* lanthanum molybdenum chromium boride LaMoCrB6 in Imm2: r²SCAN magnetic moment 0.00 μB per atom
* RaGaGe3H in R3m: r²SCAN magnetic moment 0.00 μB per atom